Calculated properties

amorphous Ga-Zn oxide (Ga:Zn = 1:1), O atom (neighbours Ga at 1.91 Å (which has 5 O), Zn at 2.01 Å (5 O), Zn at 2.06 Å (4 O), Zn at 2.07 Å (4 O); 2.72 Å from the defect) at an O vacancy (charge 0; the missing O was bonded to 2 Ga and 1 Zn; nearest metals Ga at 1.5 Å, Ga at 1.6 Å, Zn at 2.3 Å, Zn at 3.3 Å and Ga at 3.6 Å), 1 eV broadening, energy scale calibrated to ZnO's measured peak by LAK with a full core hole on r²SCAN geometries (remark: such values missed their lab check; a learned potential made the glass) -> onset of the O K-edge absorption (where the cross-section reaches 0.25 Mb) 531.75 eV, centroid of the O K-edge absorption (over 528 to 548 eV) 538.83 eV, peak energy of the O K-edge absorption (1st of 2 peaks) 534.5 eV, peak energy of the O K-edge absorption (2nd of 2 peaks) 540.3 eV
amorphous In-Ga-Zn-O (In:Ga:Zn = 2:1:3), O atom (neighbours Zn at 1.93 Å (which has 4 O), Zn at 1.96 Å (5 O), Zn at 1.99 Å (4 O), Zn at 2.06 Å (4 O)), defect-free quenched configuration #5, spectral broadening 1 eV, measured ZnO peak used as the energy calibration standard by r²SCAN with half a core hole (remark: such values missed their lab check; a learned potential made the glass) -> onset of the O K-edge absorption (where the cross-section reaches 0.25 Mb) 532.33 eV, centroid of the O K-edge absorption (over 528 to 548 eV) 538.66 eV, peak energy of the O K-edge absorption (1st of 2 peaks) 536.8 eV, peak energy of the O K-edge absorption (2nd of 2 peaks) 543.9 eV
underdense amorphous InGaZnO4 of density 5.24 g/cm³, O atom (of a hydroxyl; neighbours In at 2.20 Å (which has 6 O), In at 2.22 Å (6 O), In at 2.22 Å (6 O); H at 0.982 Å; 0.98 Å from the defect) at interstitial H (charge +1; as a hydroxyl; nearest metals Zn at 2.4 Å, Zn at 2.4 Å, In at 2.7 Å, In at 2.7 Å and In at 2.7 Å), spectral broadening 1 eV, measured ZnO peak used as the energy calibration standard by LAK with a full core hole on r²SCAN geometries (remark: such values missed their lab check; a learned potential made the glass) -> onset of the O K-edge absorption (where the cross-section reaches 0.25 Mb) 533.49 eV, centroid of the O K-edge absorption (over 528 to 548 eV) 539.54 eV, peak energy of the O K-edge absorption (1st of 2 peaks) 535.6 eV, peak energy of the O K-edge absorption (2nd of 2 peaks) 539.1 eV
amorphous ternary oxide containing indium and zinc in a mole ratio of 1 to 5, O atom (neighbours Zn at 1.91 Å (which has 4 O), Zn at 1.92 Å (4 O), Zn at 2.10 Å (5 O), In at 2.18 Å (6 O)), defect-free quenched configuration #4, spectral broadening 1 eV, measured ZnO peak used as the energy calibration standard by LAK with a full core hole on r²SCAN geometries (remark: such values missed their lab check; a learned potential made the glass) -> onset of the O K-edge absorption (where the cross-section reaches 0.25 Mb) 531.99 eV, centroid of the O K-edge absorption (over 528 to 548 eV) 538.51 eV, peak energy of the O K-edge absorption (1st of 3 peaks) 534.5 eV, peak energy of the O K-edge absorption (2nd of 3 peaks) 539.8 eV, peak energy of the O K-edge absorption (3rd of 3 peaks) 542.4 eV
amorphous In-Ga-Zn-O (In:Ga:Zn = 3:2:1), hydroxyl's O at interstitial H (charge +1) by r²SCAN with a full core hole (remark: such values missed their lab check; a learned potential made the glass; some sites include a lasting rearrangement of the glass) -> onset of the O K-edge absorption (where the cross-section reaches 0.25 Mb, with 1 eV broadening, calibrated to ZnO's measured peak, mean over the 8 sites where it's bonded to 2 In and 1 Ga) 533.63 eV, onset of the O K-edge absorption (where the cross-section reaches 0.25 Mb, with 1 eV broadening, calibrated to ZnO's measured peak, mean over the 4 sites where it's bonded to 2 In and 1 Zn) 533.19 eV, onset of the O K-edge absorption (where the cross-section reaches 0.25 Mb, with 1 eV broadening, calibrated to ZnO's measured peak, mean over the 5 sites where it's bonded to 1 In and 1 Ga) 533.58 eV, centroid of the O K-edge absorption (over 528 to 548 eV, with 1 eV broadening, calibrated to ZnO's measured peak, mean over 32 sites) 539.38 eV, centroid of the O K-edge absorption (over 528 to 548 eV, with 1 eV broadening, calibrated to ZnO's measured peak, lowest of 32 sites) 538.98 eV, centroid of the O K-edge absorption (over 528 to 548 eV, with 1 eV broadening, calibrated to ZnO's measured peak, highest of 32 sites) 539.97 eV
amorphous-phase Ga2O3, O atom (neighbours Ga at 1.85 Å (which has 4 O), Ga at 1.91 Å (5 O), Ga at 1.96 Å (5 O); 2.31 Å from the defect) at an O vacancy (charge +2; the missing O was bonded to 4 Ga; nearest metals Ga at 2.1 Å, Ga at 2.2 Å, Ga at 2.3 Å, Ga at 2.5 Å and Ga at 3.4 Å), spectral broadening 1 eV, measured ZnO peak used as the energy calibration standard by LAK with a full core hole on r²SCAN geometries (remark: such values missed their lab check; a learned potential made the glass) -> onset of the O K-edge absorption (where the cross-section reaches 0.25 Mb) 532.52 eV, centroid of the O K-edge absorption (over 528 to 548 eV) 538.83 eV, peak energy of the O K-edge absorption (1st of 4 peaks) 533.6 eV, peak energy of the O K-edge absorption (2nd of 4 peaks) 535.4 eV, peak energy of the O K-edge absorption (3rd of 4 peaks) 537.2 eV, peak energy of the O K-edge absorption (4th of 4 peaks) 541.7 eV
amorphous ternary oxide containing indium and zinc in a mole ratio of 1 to 3, O atom (neighbours Zn at 2.00 Å (which has 4 O), Zn at 2.00 Å (4 O), Zn at 2.09 Å (4 O), In at 2.16 Å (5 O); 3.21 Å from the defect) at an O vacancy (charge 0; the missing O was bonded to 2 In and 2 Zn; nearest metals In at 1.5 Å, In at 2.0 Å, Zn at 2.5 Å, Zn at 2.9 Å and Zn at 3.0 Å), spectral broadening 1 eV, measured ZnO peak used as the energy calibration standard by r²SCAN with half a core hole (remark: such values missed their lab check; a learned potential made the glass; includes a lasting rearrangement of the glass) -> onset of the O K-edge absorption (where the cross-section reaches 0.25 Mb) 531.81 eV, centroid of the O K-edge absorption (over 528 to 548 eV) 538.38 eV, peak energy of the O K-edge absorption (1st of 3 peaks) 533.8 eV, peak energy of the O K-edge absorption (2nd of 3 peaks) 535.7 eV, peak energy of the O K-edge absorption (3rd of 3 peaks) 544.9 eV
amorphous In-Zn oxide (In:Zn = 5:1), O atom (neighbours In at 2.09 Å (which has 5 O), In at 2.19 Å (5 O), In at 2.25 Å (6 O)), defect-free, quenched sample 5, 1 eV broadening, energy scale calibrated to ZnO's measured peak by LAK with a full core hole on r²SCAN geometries (remark: such values missed their lab check; a learned potential made the glass) -> onset of the O K-edge absorption (where the cross-section reaches 0.25 Mb) 530.97 eV, centroid of the O K-edge absorption (over 528 to 548 eV) 537.76 eV, peak energy of the O K-edge absorption (1st of 4 peaks) 532.7 eV, peak energy of the O K-edge absorption (2nd of 4 peaks) 534.8 eV, peak energy of the O K-edge absorption (3rd of 4 peaks) 538.9 eV, peak energy of the O K-edge absorption (4th of 4 peaks) 543.6 eV
amorphous ternary oxide containing indium and gallium in a mole ratio of 2 to 1, O atom (neighbours In at 2.07 Å (which has 5 O), In at 2.07 Å (5 O), In at 2.09 Å (6 O)), defect-free quenched configuration #6, spectral broadening 1 eV, measured ZnO peak used as the energy calibration standard by LAK with a full core hole on r²SCAN geometries (remark: such values missed their lab check; a learned potential made the glass) -> onset of the O K-edge absorption (where the cross-section reaches 0.25 Mb) 531.46 eV, centroid of the O K-edge absorption (over 528 to 548 eV) 538.45 eV, peak energy of the O K-edge absorption (1st of 4 peaks) 533.2 eV, peak energy of the O K-edge absorption (2nd of 4 peaks) 538.4 eV, peak energy of the O K-edge absorption (3rd of 4 peaks) 543.8 eV, peak energy of the O K-edge absorption (4th of 4 peaks) 546.7 eV
amorphous In2O3, O atom (neighbours In at 2.06 Å (which has 5 O), In at 2.07 Å (5 O), In at 2.07 Å (6 O); 2.51 Å from the defect) at an O vacancy (charge 0; the missing O was bonded to 4 In; nearest metals In at 1.9 Å, In at 2.0 Å, In at 2.4 Å, In at 2.5 Å and In at 3.6 Å), 1 eV broadening, energy scale calibrated to ZnO's measured peak by r²SCAN with a full core hole (remark: such values missed their lab check; a learned potential made the glass; it may ionize in a larger cell) -> onset of the O K-edge absorption (where the cross-section reaches 0.25 Mb) 531.31 eV, centroid of the O K-edge absorption (over 528 to 548 eV) 538.30 eV, peak energy of the O K-edge absorption (1st of 4 peaks) 532.6 eV, peak energy of the O K-edge absorption (2nd of 4 peaks) 536.7 eV, peak energy of the O K-edge absorption (3rd of 4 peaks) 539.5 eV, peak energy of the O K-edge absorption (4th of 4 peaks) 543.3 eV
amorphous In-Ga-Zn-O (In:Ga:Zn = 2:2:1), O atom (neighbours Ga at 1.86 Å (which has 4 O), Ga at 1.88 Å (4 O), In at 2.18 Å (5 O)), defect-free quenched configuration #6, spectral broadening 1 eV, measured ZnO peak used as the energy calibration standard by LAK with a full core hole on r²SCAN geometries (remark: such values missed their lab check; a learned potential made the glass) -> onset of the O K-edge absorption (where the cross-section reaches 0.25 Mb) 532.41 eV, centroid of the O K-edge absorption (over 528 to 548 eV) 538.74 eV, peak energy of the O K-edge absorption (1st of 3 peaks) 535.1 eV, peak energy of the O K-edge absorption (2nd of 3 peaks) 537.8 eV, peak energy of the O K-edge absorption (3rd of 3 peaks) 546.4 eV
amorphous ternary oxide containing gallium and zinc in a mole ratio of 1 to 2, O atom (neighbours Zn at 1.97 Å (which has 4 O), Zn at 1.97 Å (4 O), Zn at 1.98 Å (4 O), Zn at 2.25 Å (4 O); 2.31 Å from the defect) at an O vacancy (charge 0; the missing O was bonded to 4 Zn; nearest metals Zn at 1.7 Å, Zn at 1.8 Å, Zn at 2.0 Å, Zn at 3.1 Å and Zn at 3.3 Å), spectral broadening 1 eV, measured ZnO peak used as the energy calibration standard by r²SCAN with a full core hole (remark: such values missed their lab check; a learned potential made the glass) -> onset of the O K-edge absorption (where the cross-section reaches 0.25 Mb) 531.39 eV, centroid of the O K-edge absorption (over 528 to 548 eV) 538.28 eV, peak energy of the O K-edge absorption (1st of 2 peaks) 535.5 eV, peak energy of the O K-edge absorption (2nd of 2 peaks) 542.3 eV
amorphous ternary oxide containing gallium and zinc in a mole ratio of 1 to 5, O atom (neighbours Zn at 1.96 Å (which has 4 O), Zn at 1.97 Å (4 O), Zn at 2.02 Å (4 O), Zn at 2.07 Å (4 O)), defect-free quenched configuration #4, spectral broadening 1 eV, measured ZnO peak used as the energy calibration standard by r²SCAN with half a core hole (remark: such values missed their lab check; a learned potential made the glass) -> onset of the O K-edge absorption (where the cross-section reaches 0.25 Mb) 532.18 eV, centroid of the O K-edge absorption (over 528 to 548 eV) 538.64 eV, peak energy of the O K-edge absorption (1st of 3 peaks) 535.2 eV, peak energy of the O K-edge absorption (2nd of 3 peaks) 537.0 eV, peak energy of the O K-edge absorption (3rd of 3 peaks) 542.0 eV
amorphous ternary oxide containing gallium and zinc in a mole ratio of 2 to 1, O atom (neighbours Ga at 1.81 Å (which has 4 O), Ga at 1.86 Å (4 O), Zn at 1.91 Å (4 O)), defect-free quenched configuration #7, spectral broadening 1 eV, measured ZnO peak used as the energy calibration standard by r²SCAN with half a core hole (remark: such values missed their lab check; a learned potential made the glass) -> onset of the O K-edge absorption (where the cross-section reaches 0.25 Mb) 533.43 eV, centroid of the O K-edge absorption (over 528 to 548 eV) 539.16 eV, peak energy of the O K-edge absorption (1st of 2 peaks) 537.4 eV, peak energy of the O K-edge absorption (2nd of 2 peaks) 546.6 eV
amorphous ternary oxide containing indium and gallium in a mole ratio of 1 to 2, O atom (neighbours Ga at 1.82 Å (which has 3 O), Ga at 1.89 Å (5 O), In at 2.10 Å (6 O); 2.7 Å from the defect) at an O vacancy (charge 0; the missing O was bonded to 3 Ga; nearest metals Ga at 1.4 Å, Ga at 1.6 Å, Ga at 2.3 Å, In at 3.2 Å and In at 3.7 Å), spectral broadening 1 eV, measured ZnO peak used as the energy calibration standard by LAK with a full core hole on r²SCAN geometries (remark: such values missed their lab check; a learned potential made the glass; includes a lasting rearrangement of the glass) -> onset of the O K-edge absorption (where the cross-section reaches 0.25 Mb) 532.21 eV, centroid of the O K-edge absorption (over 528 to 548 eV) 539.04 eV, peak energy of the O K-edge absorption (1st of 4 peaks) 533.9 eV, peak energy of the O K-edge absorption (2nd of 4 peaks) 537.1 eV, peak energy of the O K-edge absorption (3rd of 4 peaks) 539.0 eV, peak energy of the O K-edge absorption (4th of 4 peaks) 543.2 eV
amorphous ternary oxide containing indium and zinc in a mole ratio of 2 to 1, O atom (neighbours In at 2.08 Å (which has 5 O), In at 2.18 Å (5 O), In at 2.24 Å (6 O), In at 2.53 Å (6 O); 1.98 Å from the defect) at an O vacancy (charge +2; the missing O was bonded to 3 In; nearest metals In at 2.0 Å, In at 2.0 Å, In at 2.2 Å, In at 3.4 Å and In at 3.4 Å), spectral broadening 1 eV, measured ZnO peak used as the energy calibration standard by LAK with a full core hole on r²SCAN geometries (remark: such values missed their lab check; a learned potential made the glass) -> onset of the O K-edge absorption (where the cross-section reaches 0.25 Mb) 531.20 eV, centroid of the O K-edge absorption (over 528 to 548 eV) 537.96 eV, peak energy of the O K-edge absorption (1st of 4 peaks) 532.8 eV, peak energy of the O K-edge absorption (2nd of 4 peaks) 536.2 eV, peak energy of the O K-edge absorption (3rd of 4 peaks) 540.8 eV, peak energy of the O K-edge absorption (4th of 4 peaks) 545.6 eV
amorphous ternary oxide containing indium and gallium in a mole ratio of 3 to 1, O atom (of a hydroxyl; neighbours In at 2.18 Å (which has 6 O), In at 2.20 Å (6 O), In at 2.24 Å (6 O); H at 1.022 Å; 1.02 Å from the defect) at interstitial H (charge +1; as a hydroxyl; nearest metals In at 2.4 Å, In at 2.4 Å, In at 2.8 Å, In at 2.9 Å and In at 2.9 Å), spectral broadening 1 eV, measured ZnO peak used as the energy calibration standard by LAK with a full core hole on r²SCAN geometries (remark: such values missed their lab check; a learned potential made the glass) -> onset of the O K-edge absorption (where the cross-section reaches 0.25 Mb) 533.05 eV, centroid of the O K-edge absorption (over 528 to 548 eV) 539.86 eV, peak energy of the O K-edge absorption (1st of 2 peaks) 534.6 eV, peak energy of the O K-edge absorption (2nd of 2 peaks) 540.3 eV
amorphous In-Ga-Zn-O (In:Ga:Zn = 1:4:1), mean spectrum of 8 random O atoms, defect-free quenched configuration #7, spectral broadening 1 eV, measured ZnO peak used as the energy calibration standard by r²SCAN with a full core hole (remark: such values missed their lab check; a learned potential made the glass) -> onset of the O K-edge absorption (where the cross-section reaches 0.25 Mb) 532.27 eV, centroid of the O K-edge absorption (over 528 to 548 eV) 538.71 eV, peak energy of the O K-edge absorption (the only peak) 535.0 eV
amorphous In-Ga-Zn-O (In:Ga:Zn = 2:1:1), O atom (neighbours In at 2.10 Å (which has 6 O), In at 2.15 Å (5 O), In at 2.19 Å (4 O), In at 2.25 Å (5 O)), defect-free quenched configuration #7, spectral broadening 1 eV, measured ZnO peak used as the energy calibration standard by LAK with a full core hole on r²SCAN geometries (remark: such values missed their lab check; a learned potential made the glass) -> onset of the O K-edge absorption (where the cross-section reaches 0.25 Mb) 531.61 eV, centroid of the O K-edge absorption (over 528 to 548 eV) 538.46 eV, peak energy of the O K-edge absorption (1st of 5 peaks) 533.2 eV, peak energy of the O K-edge absorption (2nd of 5 peaks) 537.6 eV, peak energy of the O K-edge absorption (3rd of 5 peaks) 539.3 eV, peak energy of the O K-edge absorption (4th of 5 peaks) 543.4 eV
amorphous In-Ga-Zn-O (In:Ga:Zn = 1:2:1), O atom (neighbours Ga at 1.82 Å (which has 4 O), Zn at 1.97 Å (4 O), In at 2.05 Å (5 O)), defect-free quenched configuration #6, spectral broadening 1 eV, measured ZnO peak used as the energy calibration standard by r²SCAN with a full core hole (remark: such values missed their lab check; a learned potential made the glass) -> onset of the O K-edge absorption (where the cross-section reaches 0.25 Mb) 531.72 eV, centroid of the O K-edge absorption (over 528 to 548 eV) 538.59 eV, peak energy of the O K-edge absorption (1st of 2 peaks) 534.5 eV, peak energy of the O K-edge absorption (2nd of 2 peaks) 539.3 eV
amorphous In-Ga-Zn oxide (In:Ga:Zn = 2:3:1), O atom (neighbours Zn at 2.06 Å (which has 5 O), In at 2.14 Å (5 O), In at 2.17 Å (6 O), In at 2.30 Å (6 O)), defect-free, quenched sample 8, 1 eV broadening, energy scale calibrated to ZnO's measured peak by r²SCAN with half a core hole (remark: such values missed their lab check; a learned potential made the glass) -> onset of the O K-edge absorption (where the cross-section reaches 0.25 Mb) 531.65 eV, centroid of the O K-edge absorption (over 528 to 548 eV) 538.20 eV, peak energy of the O K-edge absorption (1st of 4 peaks) 533.4 eV, peak energy of the O K-edge absorption (2nd of 4 peaks) 534.7 eV, peak energy of the O K-edge absorption (3rd of 4 peaks) 538.8 eV, peak energy of the O K-edge absorption (4th of 4 peaks) 542.1 eV
amorphous In-Ga-Zn-O (In:Ga:Zn = 1:1:2), O atom (neighbours Ga at 1.81 Å (which has 4 O), Zn at 1.95 Å (4 O), In at 2.05 Å (5 O)), defect-free quenched configuration #6, spectral broadening 1 eV, measured ZnO peak used as the energy calibration standard by r²SCAN with a full core hole (remark: such values missed their lab check; a learned potential made the glass) -> onset of the O K-edge absorption (where the cross-section reaches 0.25 Mb) 531.89 eV, centroid of the O K-edge absorption (over 528 to 548 eV) 538.95 eV, peak energy of the O K-edge absorption (1st of 3 peaks) 533.2 eV, peak energy of the O K-edge absorption (2nd of 3 peaks) 537.8 eV, peak energy of the O K-edge absorption (3rd of 3 peaks) 539.9 eV
amorphous In-Ga-Zn-O (In:Ga:Zn = 1:3:6), O atom (neighbours Zn at 1.90 Å (which has 4 O), Zn at 1.92 Å (4 O), Zn at 1.96 Å (4 O), Zn at 2.34 Å (4 O); 2.35 Å from the defect) at an O vacancy (charge 0; the missing O was bonded to 1 Ga and 3 Zn; nearest metals Zn at 1.5 Å, Ga at 1.6 Å, Zn at 2.0 Å, Zn at 2.7 Å and Zn at 3.5 Å), spectral broadening 1 eV, measured ZnO peak used as the energy calibration standard by LAK with a full core hole on r²SCAN geometries (remark: such values missed their lab check; a learned potential made the glass) -> onset of the O K-edge absorption (where the cross-section reaches 0.25 Mb) 531.37 eV, centroid of the O K-edge absorption (over 528 to 548 eV) 538.50 eV, peak energy of the O K-edge absorption (1st of 4 peaks) 533.2 eV, peak energy of the O K-edge absorption (2nd of 4 peaks) 536.8 eV, peak energy of the O K-edge absorption (3rd of 4 peaks) 542.8 eV, peak energy of the O K-edge absorption (4th of 4 peaks) 545.0 eV
amorphous In-Ga-Zn-O (In:Ga:Zn = 10:1:1), random O atom, defect-free by r²SCAN with half a core hole (remark: such values missed their lab check; a learned potential made the glass) -> onset of the O K-edge absorption (where the cross-section reaches 0.25 Mb, with 1 eV broadening, calibrated to ZnO's measured peak, mean over the 14 sites where it's bonded to 3 In) 531.04 eV, onset of the O K-edge absorption (where the cross-section reaches 0.25 Mb, with 1 eV broadening, calibrated to ZnO's measured peak, mean over the 7 sites where it's bonded to 3 In and 1 Ga) 531.82 eV, onset of the O K-edge absorption (where the cross-section reaches 0.25 Mb, with 1 eV broadening, calibrated to ZnO's measured peak, mean over the 6 sites where it's bonded to 3 In and 1 Zn) 531.49 eV, onset of the O K-edge absorption (where the cross-section reaches 0.25 Mb, with 1 eV broadening, calibrated to ZnO's measured peak, mean over the 19 sites where it's bonded to 4 In) 531.36 eV, centroid of the O K-edge absorption (over 528 to 548 eV, with 1 eV broadening, calibrated to ZnO's measured peak, mean over 56 sites) 538.45 eV, centroid of the O K-edge absorption (over 528 to 548 eV, with 1 eV broadening, calibrated to ZnO's measured peak, lowest of 56 sites) 537.79 eV
amorphous In-Ga-Zn-O (In:Ga:Zn = 5:1:3), O atom (neighbours Ga at 1.83 Å (which has 4 O), In at 2.07 Å (5 O), In at 2.18 Å (6 O)), defect-free quenched configuration #5, spectral broadening 1 eV, measured ZnO peak used as the energy calibration standard by r²SCAN with half a core hole (remark: such values missed their lab check; a learned potential made the glass) -> onset of the O K-edge absorption (where the cross-section reaches 0.25 Mb) 532.22 eV, centroid of the O K-edge absorption (over 528 to 548 eV) 538.43 eV, peak energy of the O K-edge absorption (1st of 2 peaks) 534.5 eV, peak energy of the O K-edge absorption (2nd of 2 peaks) 537.3 eV
amorphous ternary oxide containing gallium and zinc in a mole ratio of 5 to 1, O atom (neighbours Ga at 1.80 Å (which has 4 O), Ga at 1.92 Å (6 O), Zn at 1.95 Å (4 O)), defect-free quenched configuration #7, spectral broadening 1 eV, measured ZnO peak used as the energy calibration standard by r²SCAN with a full core hole (remark: such values missed their lab check; a learned potential made the glass) -> onset of the O K-edge absorption (where the cross-section reaches 0.25 Mb) 532.58 eV, centroid of the O K-edge absorption (over 528 to 548 eV) 539.03 eV, peak energy of the O K-edge absorption (1st of 3 peaks) 535.5 eV, peak energy of the O K-edge absorption (2nd of 3 peaks) 538.4 eV, peak energy of the O K-edge absorption (3rd of 3 peaks) 545.2 eV
amorphous ternary oxide containing indium and gallium in a mole ratio of 1 to 5, O atom (neighbours Ga at 1.86 Å (which has 4 O), Ga at 1.87 Å (4 O), Ga at 2.13 Å (5 O)), defect-free quenched configuration #3, spectral broadening 1 eV, measured ZnO peak used as the energy calibration standard by LAK with a full core hole on r²SCAN geometries (remark: such values missed their lab check; a learned potential made the glass) -> onset of the O K-edge absorption (where the cross-section reaches 0.25 Mb) 532.31 eV, centroid of the O K-edge absorption (over 528 to 548 eV) 538.70 eV, peak energy of the O K-edge absorption (1st of 4 peaks) 534.4 eV, peak energy of the O K-edge absorption (2nd of 4 peaks) 536.9 eV, peak energy of the O K-edge absorption (3rd of 4 peaks) 538.6 eV, peak energy of the O K-edge absorption (4th of 4 peaks) 540.0 eV
amorphous In-Ga-Zn oxide (In:Ga:Zn = 3:1:2), O atom (of a hydroxyl; neighbours Zn at 1.88 Å (which has 4 O), Zn at 1.97 Å (5 O); H at 0.972 Å; 0.97 Å from the defect) at interstitial H (charge +1; as a hydroxyl; nearest metals Zn at 2.3 Å, Zn at 2.5 Å, Zn at 2.8 Å, Ga at 3.1 Å and Zn at 3.1 Å), 1 eV broadening, energy scale calibrated to ZnO's measured peak by r²SCAN with a full core hole (remark: such values missed their lab check; a learned potential made the glass) -> onset of the O K-edge absorption (where the cross-section reaches 0.25 Mb) 533.58 eV, centroid of the O K-edge absorption (over 528 to 548 eV) 539.40 eV, peak energy of the O K-edge absorption (1st of 2 peaks) 536.8 eV, peak energy of the O K-edge absorption (2nd of 2 peaks) 547.2 eV
amorphous ternary oxide containing indium and zinc in a mole ratio of 1 to 2, O atom (neighbours Zn at 1.93 Å (which has 4 O), Zn at 1.97 Å (4 O), Zn at 1.97 Å (4 O), In at 2.20 Å (5 O); 2.74 Å from the defect) at an O vacancy (charge 0; the missing O was bonded to 2 In and 2 Zn; nearest metals Zn at 1.7 Å, In at 2.1 Å, In at 2.1 Å, Zn at 2.7 Å and Zn at 3.3 Å), spectral broadening 1 eV, measured ZnO peak used as the energy calibration standard by LAK with a full core hole on r²SCAN geometries (remark: such values missed their lab check; a learned potential made the glass; it may ionize in a larger cell) -> onset of the O K-edge absorption (where the cross-section reaches 0.25 Mb) 531.61 eV, centroid of the O K-edge absorption (over 528 to 548 eV) 538.63 eV, peak energy of the O K-edge absorption (1st of 3 peaks) 536.0 eV, peak energy of the O K-edge absorption (2nd of 3 peaks) 544.2 eV, peak energy of the O K-edge absorption (3rd of 3 peaks) 546.8 eV
amorphous In-Ga-Zn-O (In:Ga:Zn = 4:2:3), O atom (of a hydroxyl; neighbours In at 2.15 Å (which has 5 O), In at 2.34 Å (6 O), In at 2.52 Å (5 O); H at 0.978 Å; 0.98 Å from the defect) at interstitial H (charge +1; as a hydroxyl; nearest metals In at 2.6 Å, In at 2.7 Å, In at 2.8 Å, In at 2.9 Å and Ga at 3.1 Å), spectral broadening 1 eV, measured ZnO peak used as the energy calibration standard by LAK with a full core hole on r²SCAN geometries (remark: such values missed their lab check; a learned potential made the glass) -> onset of the O K-edge absorption (where the cross-section reaches 0.25 Mb) 533.30 eV, centroid of the O K-edge absorption (over 528 to 548 eV) 538.99 eV, peak energy of the O K-edge absorption (1st of 2 peaks) 535.5 eV, peak energy of the O K-edge absorption (2nd of 2 peaks) 547.3 eV
amorphous In-Ga-Zn-O (In:Ga:Zn = 4:1:1), O atom (of those within 4 Å) whose 1s level changes most at an O vacancy (charge 0) by r²SCAN with half a core hole (remark: such values missed their lab check; a learned potential made the glass; some sites may ionize in a larger cell; some sites aren't minima in HSE06; some sites include a lasting rearrangement of the glass) -> onset of the O K-edge absorption (where the cross-section reaches 0.25 Mb, with 1 eV broadening, calibrated to ZnO's measured peak, mean over the 3 sites where it's bonded to 3 In) 530.81 eV, onset of the O K-edge absorption (where the cross-section reaches 0.25 Mb, with 1 eV broadening, calibrated to ZnO's measured peak, mean over the 3 sites where it's bonded to 3 In and 1 Zn) 530.78 eV, onset of the O K-edge absorption (where the cross-section reaches 0.25 Mb, with 1 eV broadening, calibrated to ZnO's measured peak, mean over the 6 sites where it's bonded to 4 In) 530.98 eV, centroid of the O K-edge absorption (over 528 to 548 eV, with 1 eV broadening, calibrated to ZnO's measured peak, mean over 25 sites) 538.44 eV, centroid of the O K-edge absorption (over 528 to 548 eV, with 1 eV broadening, calibrated to ZnO's measured peak, lowest of 25 sites) 537.54 eV, centroid of the O K-edge absorption (over 528 to 548 eV, with 1 eV broadening, calibrated to ZnO's measured peak, highest of 25 sites) 539.01 eV
amorphous In-Ga-Zn-O (In:Ga:Zn = 3:1:1), O atom (neighbours Zn at 1.94 Å (which has 4 O), Zn at 1.95 Å (5 O), In at 2.08 Å (6 O), In at 2.45 Å (6 O)), defect-free quenched configuration #6, spectral broadening 1 eV, measured ZnO peak used as the energy calibration standard by r²SCAN with a full core hole (remark: such values missed their lab check; a learned potential made the glass) -> onset of the O K-edge absorption (where the cross-section reaches 0.25 Mb) 531.46 eV, centroid of the O K-edge absorption (over 528 to 548 eV) 538.44 eV, peak energy of the O K-edge absorption (1st of 5 peaks) 533.4 eV, peak energy of the O K-edge absorption (2nd of 5 peaks) 535.7 eV, peak energy of the O K-edge absorption (3rd of 5 peaks) 537.7 eV, peak energy of the O K-edge absorption (4th of 5 peaks) 539.7 eV